First-principles data

With r2SCAN meta-GGA, we obtain for Na2UBr6 (Fm-3m) (remark: doubtful) a spin polarisation near the Fermi level of 100 %.
Calculations on Bi2Ba2O5 (P2_1/c, #14) with DFT-LDA yield a computed smallest direct gap of 1.989 eV.
Calculations on CdZnPd8Mg6 (Cmmm, #65) with DFT (PBEsol) yield a density of states within about 0.4 eV of the Fermi level of 0.275 states/eV per atom.
Calculations on Co4RuZr (F-43m, #216) with r2SCAN meta-GGA yield a density of states within about 0.2 eV of the Fermi level of 0.956 states/eV per atom, a spin polarisation near the Fermi level of -51.02 % and a largest spin moment on one atom of 1.735 μB.
Calculations on NaKFrAs (P-3m1, #164) with HSE06 hybrid DFT yield a volume of 41.7 Å³/atom.
With optB86b-vdW, we obtain for MnCrCaP2 (I-4m2, #119) a magnetic moment of 0.61 μB/atom.
With AM05, we obtain for LiBrF6 (R-3m, #166) a formation energy of -1.43 eV/atom.
Calculations on TiMn2Te6 (C2/m) (+4.5% shear strain between [010] and [001]) with PBEsol+DMFT yield a computed band gap of 0.00 eV.
With PET-MAD-S 1.6 (machine-learned potential), we obtain for Zn2CdMgTe4 (Amm2, #38) a formation energy of -0.70 eV/atom.
With r2SCAN+D3(BJ), we obtain for HfZr2S3Se3 (Cm) (-0.8% biaxial strain in the (001) plane) a hole mass (harmonic mean over directions) of 0.320 m_e, an energy relative to the unstrained cell of 1.610 meV/atom and a mean in-plane stress, positive in tension of -1.288 GPa.
With DFT-LDA, we obtain for TaNb (Cmmm, #65) a computed band gap of 0.00 eV.
Experiment gives Co (fcc, Fm-3m) a saturation moment per atom of 1.8 μB. With DFT-LDA, we obtain for cobalt metal (Fm-3m, #225) (tetrahedral magnetic structure) a magnetic moment of 0.00 μB/atom.
With DFT-LDA, we obtain for Ir2VTa3 (Fmm2, #42) a computed band gap of 0.00 eV.
With HSE06 hybrid DFT, we obtain for InTlO2 (Ima2, #46) a volume of 18.9 Å³/atom.
With r2SCAN meta-GGA, we obtain for Pt4CoFe (P2_1/m, #11) a density of states within about 0.4 eV of the Fermi level of 0.816 states/eV per atom, a spin polarisation near the Fermi level of -35.41 % and a largest spin moment on one atom of 3.423 μB.
In the lab, Bi2Se3 (R-3m) shows a formation enthalpy of -33.45 kcal/mol (298 K, thermochemical measurement). With DFT (PBEsol), we obtain for bismuth triselenide (R-3, #148) a formation energy of -0.32 eV/atom.
With PET-OMat-S (machine-learned potential), we obtain for NiIr2Mo3Si3 (P3m1, #156) (remark: without LO-TO splitting) a highest zone-center phonon of 348 cm-1.
Calculations on PtTaSi (P-62m, #189) with r2SCAN meta-GGA yield a density of 14.74 g/cm³, a mean distance to the nearest neighbour of 2.473 Å, a lattice constant a of 6.388 Å, a lattice constant c of 3.863 Å and a mean distance from the Ta site to its 15 nearest neighbours of 2.976 Å.
With MS-PBEl, we obtain for AgMnHf (I4mm, #107) a volume of 17.6 Å³/atom.
With SevenNet-l3i5+D3(BJ) (machine-learned potential), we obtain for RhRb5TeO2 (P4/mmm, #123) a volume of 33.2 Å³/atom.
With optB88-vdW, we obtain for SnMg6SiNF (F-43m, #216) (-2.4% [111] uniaxial strain) a volume of 16.8 Å³/atom.
With DFT (PBEsol), we obtain for RuZrSi (Pnma, #62) (uniaxial ε_[001] = +2.4%, ε_⊥ = 0) a density of states within about 0.4 eV of the Fermi level of 0.569 states/eV per atom, an energy relative to the unstrained cell of 7.435 meV/atom and a uniaxial stress, positive in tension of 6.258 GPa.
Calculations on Fe4V3TiTa4 (P2/m, #10) with r2SCAN meta-GGA yield an elastic Debye temperature of 386.4 K.
Calculations on Mn4TiSc (F-43m, #216) (tetrahedral magnetic structure) with BLYP yield a computed band gap of 0.00 eV.
Calculations on CuPbAsS4 (C2, #5) with BEEF-vdW yield a density of states within about 0.4 eV of the Fermi level of 0.399 states/eV per atom.
Calculations on Fe3Au8 (C2/m) (spins ferromagnetic) with r2SCAN+rVV10 yield a spin polarisation near the Fermi level of -50.40 % and a largest spin moment on one atom of 3.411 μB.
Calculations on BaAgP (P63/mmc) with DFT (PBEsol) yield a formation energy of -0.78 eV/atom.
With r2SCAN+rVV10, we obtain for TaSn2MnO8 (Immm, #71) a formation energy of -2.30 eV/atom.
Calculations on VSSe (Cm, #8) (ferromagnetic) with r2SCAN+D3(BJ) yield a magnetic moment of 0.33 μB/atom.
Calculations on TiMoS4 (P-6m2) with r2SCAN+D3(BJ) yield a lattice constant a of 3.243 Å, a lattice constant c of 12.14 Å, a density of 4.086 g/cm³, a mean distance to the nearest neighbour of 2.413 Å, a shortest distance from Mo to its first shell of neighbours of 2.417 Å and a longest distance from Mo to its first shell of neighbours of 2.417 Å.
In experiments on unstrained CuSrO2 (phase not stated), the optical gap is 1.8 eV (charge-transfer gap). With HISS, we obtain for infinite-layer CuSrO2 (P4/mmm, #123) (-1.5% [001] uniaxial strain) a computed band gap of 0.00 eV.
With mBEEF, we obtain for PtSnVSe6 (Cm, #8) (ferromagnetic) (remark: doubtful: it includes the strain energy of another functional's geometry) a formation energy of -0.39 eV/atom.